Computed values

We ran the study of a defect (r2SCAN+rVV10, against HSE06's band edges, with one trapped carrier's self-interaction removed) on the Li_Mg defect in Li2 Mg1 S2 (No. 164) and found that its defect's formation energy in mid-gap, under the growth that favours it is -0.70 eV.